Compound  Symmetry  Theory  Conduction-band effective mass [m₀]
ordered Zn0.75Cd0.25S0.25Se0.5Te0.25  Ima2  vdW-DF3-opt1  0.07